We ran transition-state theory on optB88-vdW//r2SCAN+rVV10 on the reaction SiMe2(nOct)(NMe2) → SiMe2(nOct)* + NMe2* (SiMe2(nOct)(NMe2) = (dimethylamino)dimethyl(octyl)silane) on pristine TiN(100) (at a gas pressure of 10 Pa, in a 1.78 nm² simulation cell) (remark: r2SCAN+rVV10 missed its lab check on sticking probabilities; crowded by its periodic images; with estimated vibrations) and found that its log10 of the forward rate constant from the adsorbed state (s⁻¹) at 250 °C is -1.9.